crystal  case  method  remark  result
TS of the protolysis MoBr4(g) + (CH3)2NNH2(g) → Mo(CH3N(CH3)NH)Br3(g) + HBr(g)  triplet path  ωB97X-D3(BJ)  -  d(H–Br) of the forming bond 1.49 Å; Mayer bond order (MBO) of the H–Br bond being formed 0.82
pristine amorphous InGaZnO4  reaction SiCl4 → SiCl3* + Cl* (dissociative adsorption), 1.16 nm² cell  r2SCAN+rVV10  one patch of a glass that a learned potential made  E_HOMO (slab, vs. vacuum, before reaction) -7.24 eV; slab LUMO energy relative to vacuum before the reaction step -5.32 eV; outward dipole moment change of the cell, from the pre-step surface to the adsorbed products 0.01 e Å
AlI3 adsorbed on Al/Rh-terminated RhAl(110) precovered with 3.0 CH2CHCH2 per nm²  1.01 nm² cell  optB88-vdW//rev-vdW-DF2  the same calculation in rev-vdW-DF2 missed its lab check on clean surfaces; an adsorbed state may be short-lived; it may split as it lands  weakening of adsorption relative to the clean surface (positive if weaker) 0.64 eV
Si(111) terminated with 1 ML F (one per top Si atom) and carrying an extra 1.7 F/nm²  removal of one surface atom as SiF4(g), 1.15 nm² cell  r2SCAN+rVV10  not checked against measurements; a rebuilt layer, which a real surface needn't reach; an upper bound  minimum removal energy over the sites sampled, any ligands coming from the surface 1.74 eV